The solute Zn on the (111) surface of Cu (space group Fm-3m) (unreconstructed, with the A step (close-packed, with a square microfacet), on the vicinal (557) surface with terraces 12.4 Å wide, one Zn per 7.6 Å of step, with Zn in place of a step-edge Cu atom) was studied in PBEsol (remark: converged only to about 0.04 eV), where its work-function shift Δφ with respect to the clean surface equals -0.01 eV.

An atomic H adsorbate on the (111)-oriented surface of Co (cobalt metal) (space group Fm-3m, #225) (hcp-hollow adsorption of H midway between close-packed steps (type B, triangular microfacet), 3-fold coordinated by terrace Co, H–H spacing 7.3 Å in the step direction, unreconstructed vicinal (332) with 11.3 Å terraces) was studied in PBEsol (remark: converged only to about 0.04 eV), where its work-function shift Δφ with respect to the clean surface equals 0.00 eV.